When tin-site gallium (site 4 of 6) in Sn3InCuAu (space group P3m1) (1 of 18 replaced) is calculated with DFT-LDA (remark: doubtful: it includes the strain energy of another functional's geometry), the substitution energy is 0.0 eV.
We ran DFT-LDA on HgLi2SiSe4(100) (space group I-42m) (14.3 Å thin film) and found that its EA is 4.2 eV.
We ran PBEsol+SOC on RuPu(110) (space group Pm-3m) (4.7 Å thin film) (remark: doubtful) and found that its electron work function is 3.5 eV.
When Ag6AuCuSc4 (space group I4mm) is calculated with DFT (PBEsol), the K0 is 110 GPa.